DFT results

Compound & Symmetry & Case & Method & Lattice constant a [Å] & Lattice constant c [Å] & Density [g/cm³] & Mean distance to the nearest neighbour [Å] & Shortest distance from Ni to its first shell of neighbours [Å] & Longest distance from Ni to its first shell of neighbours [Å] \\
\hline
Rh$_{6}$CoNiAl$_{8}$ & I4/mmm, no. 139 & -1.5% biaxial strain in the (001) plane & r²SCAN & 4.122 & 23.74 & 7.827 & 2.524 & 2.477 & 2.477 \\